DFT results

## MgZnO2:Mo (space group Pmc2₁) with Mo substituting 6.25% of Zn, [Mo_Zn] = 1.3×10²¹ cm⁻³, ordered alloy, periodic array of neutral dopants, at the undoped r2SCAN lattice, site symmetry 1, no spin-orbit coupling
r2SCAN meta-GGA results
remark: not checked against measurements; another form is close in energy, and other methods may prefer it; dopant states pin the Fermi level, so the carrier count is an estimate
average energy of the lowest majority-spin Mo d-like level in the conduction band referenced to the VBM: 2.83 eV
lower edge of the lowest majority-spin Mo d band in the conduction band relative to the VBM: 2.36 eV
majority-spin lowest Mo d band top in the conduction band, referenced to the valence band maximum: 2.96 eV
lowest majority-spin Mo d-level occupancy in the CB: 98 %
localization on Mo of the lowest majority-spin Mo d level in the CB: 64 %